First-principles data

CdMgGe2P4 (I-4)
functional: PET-OMat-S (machine-learned potential)
lowest optical phonon frequency at Γ (imaginary shown as negative): 79.39 cm-1

HfSi2C3 (Pmm2)
functional: PBEsol
lowest optical phonon frequency at Γ (imaginary shown as negative): 70.09 cm-1

Mg2Pd3Zn (P4/mmm)
functional: PBEsol
lowest optical phonon frequency at Γ (imaginary shown as negative): 84.06 cm-1
phonon-limited in-plane resistivity ρ_ab at 300 K: 4.317 μΩ-cm
c-axis electron-phonon resistivity at 300 K: 2.861 μΩ-cm
total EPC strength λ: 0.134
electron mean free path at 300 K: 36.86 nm

Zn2LaCaAs2 (P-3m1)
functional: PET-OMat-S (machine-learned potential)
lowest optical phonon frequency at Γ (imaginary shown as negative): 89.57 cm-1

silicon phosphide (C2/m)
functional: rVV10
lowest optical phonon frequency at Γ (imaginary shown as negative): 94.98 cm-1

4Hb-tantalum disulfide (P63/mmc)
functional: r2SCAN+D3(BJ)
lowest optical phonon frequency at Γ (imaginary shown as negative): 19.43 cm-1

Ta2Te (P4/nmm)
functional: HSE06+D3(BJ)
lowest optical phonon frequency at Γ (imaginary shown as negative): 37.53 cm-1

HOF (P212121), at 3 GPa
functional: rVV10
lowest optical phonon frequency at Γ (imaginary shown as negative): 98.36 cm-1

ZrNH (F-43m)
functional: PET-OMAD-S (machine-learned potential)
lowest optical phonon frequency at Γ (imaginary shown as negative): 399.9 cm-1

tritin tetroxide (P21/c), +2% uniaxial strain parallel to [001]
functional: LDA
lowest optical phonon frequency at Γ (imaginary shown as negative): 80.21 cm-1

In3Pd2 (P-3m1), -1.2% uniaxial strain parallel to [0001]
functional: PBEsol
lowest optical phonon frequency at Γ (imaginary shown as negative): 90.49 cm-1

CaSnAs2 (I-42d)
functional: PET-OMat-S (machine-learned potential)
lowest optical phonon frequency at Γ (imaginary shown as negative): 57.93 cm-1

Al4CuRu3 (P4/mmm)
functional: PET-OMAD-S (machine-learned potential)
lowest optical phonon frequency at Γ (imaginary shown as negative): 113.8 cm-1

AlCaSr2 (P4mm)
functional: HSE06
lowest optical phonon frequency at Γ (imaginary shown as negative): 59.00 cm-1

Cd2OS (P3m1), pressure: 0.5 GPa
functional: PBEsol
lowest optical phonon frequency at Γ (imaginary shown as negative): 39.53 cm-1

Sr3PbSe4 (P4/mmm), -1% biaxial strain in the (001) plane
functional: r2SCAN
lowest optical phonon frequency at Γ (imaginary shown as negative): 32.81 cm-1
one-third of the trace of the high-frequency dielectric tensor: 6.923
directionally averaged long-wavelength refractive index: 2.631

chalcopyrite CdGeP2 (I-42d)
functional: PBE0
lowest optical phonon frequency at Γ (imaginary shown as negative): 67.54 cm-1

Ga2PdAgTi2 (P-6m2), pressure: 12 GPa
functional: PET-OMAD-S (machine-learned potential)
lowest optical phonon frequency at Γ (imaginary shown as negative): 63.94 cm-1

YAl2CNO (R-3m)
functional: r2SCAN
lowest optical phonon frequency at Γ (imaginary shown as negative): 94.52 cm-1

InCu4Lu (F-43m)
functional: HSE06
lowest optical phonon frequency at Γ (imaginary shown as negative): 107.9 cm-1

In4SSe (C2/m), +2% equibiaxial strain in (001)
functional: r2SCAN
lowest optical phonon frequency at Γ (imaginary shown as negative): 38.28 cm-1

GaAg2BSSe3 (P1), +2% equibiaxial strain in (001), other strain components zero
functional: PBEsol
lowest optical phonon frequency at Γ (imaginary shown as negative): 30.19 cm-1

GaAl2Zn6V3 (C2/m), pressure: 8 GPa
functional: PBEsol
lowest optical phonon frequency at Γ (imaginary shown as negative): 130.8 cm-1

AlCaSr2N3 (P4/mmm)
functional: SevenNet-l3i5 (machine-learned potential)
lowest optical phonon frequency at Γ (imaginary shown as negative): 77.31 cm-1

Pt2NaSe3 (R-3m)
functional: r2SCAN
lowest optical phonon frequency at Γ (imaginary shown as negative): 61.91 cm-1
lattice contribution to the thermal conductivity normal to the c axis at 300 K: 3.364 W/mK
phonon thermal conductivity along the c-axis at 300 K: 0.518 W/mK

TaAu5 (C2/m)
functional: r2SCAN
lowest optical phonon frequency at Γ (imaginary shown as negative): 52.78 cm-1

NbTi2 (Cmcm)
functional: MACE-MPA-0 (machine-learned potential)
lowest optical phonon frequency at Γ (imaginary shown as negative): -45.51 cm-1

Ba4ZnCd (Cmmm), -1.5% biaxial strain in the (001) plane
functional: PBEsol
lowest optical phonon frequency at Γ (imaginary shown as negative): 39.12 cm-1

SnCd4Te5 (R-3m)
functional: PBEsol
lowest optical phonon frequency at Γ (imaginary shown as negative): 31.26 cm-1

BiScBa2O6 (R-3), -2% equibiaxial strain in (0001)
functional: r2SCAN
lowest optical phonon frequency at Γ (imaginary shown as negative): -46.61 cm-1

copper aluminum diselenide (P42/m), +2.25% equibiaxial strain in (001), other strain components zero
functional: SOGGA
lowest optical phonon frequency at Γ (imaginary shown as negative): 45.16 cm-1

wolframite-type nickel molybdate (P2/c), +1.2% uniaxial strain parallel to [100]
functional: r2SCAN
remark: not the ground state
lowest optical phonon frequency at Γ (imaginary shown as negative): 106.6 cm-1